First-principles data

formula, space group, theory, result
EuCmV₂O₈, I4̄m2, r²SCAN, separation of the two highest valence bands in the VBM spin channel 0.00 eV
GdOS, Cmce, r²SCAN, separation of the two highest valence bands in the VBM spin channel 1.56 eV
Sm₃Ti₃O₈Se₂, P2₁/m, r2SCAN+U, separation of the two highest valence bands in the VBM spin channel 0.81 eV
PaSn2Br8, C2/m, r2SCAN+rVV10, separation of the two highest valence bands in the VBM spin channel 1.68 eV; E_VBM − E_VBM(opposite spin) 1.68 eV